tetragonal In11Se16 (P-4m2)
functional: r²SCAN+rVV10
bulk elastic modulus: 47 GPa

cubic Li2MgTl (Fm-3m)
functional: DFT-r2SCAN
bulk elastic modulus: 30 GPa

LaRuIn (C2/m)
functional: DFT-r2SCAN
bulk elastic modulus: 70 GPa

TlCu3S2 (C2/m)
functional: DFT-r2SCAN
bulk elastic modulus: 50 GPa

tetragonal MgRhZn2 (P4/mmm)
functional: DFT-r2SCAN
bulk elastic modulus: 120 GPa

LaPd4CuIn2 (R-3m)
functional: DFT-r2SCAN
bulk elastic modulus: 102 GPa

rhombohedral Sc4Ni2Cu (R-3m)
functional: DFT-r2SCAN
bulk elastic modulus: 89 GPa

orthorhombic Nb3AlC (Cmcm)
functional: DFT-r2SCAN
bulk elastic modulus: 198 GPa